First-principles data

In experiments on unstrained BeSe (adamantine, F-43m), the band gap is 4.3 eV (300 K). zinc-blende beryllium selenide (+3% biaxial strain in the (001) plane, other dimensions held) was studied in DD-r2SCANH, where its calculated band gap equals 3.90 eV.